Computed values

Q: What does r²SCAN-D4/SMD//B3LYP-D4 give for the aqueous cleavage of the Si-O bond of Si(OH)2F-OSi(OH)3 (a cluster model of SiO2) by water (helped by F⁻) (3 further explicit waters, etchant at 1 mol/L, associative path) (remark: this method missed its lab check)?
A: The Gibbs free energy barrier at 25 °C (largest rise from the reactants or any preceding minimum) is 61.3 kJ/mol and the log10(k_Eyring/s⁻¹) per bond at 25 °C with 1 mol/L etchant is 2.1.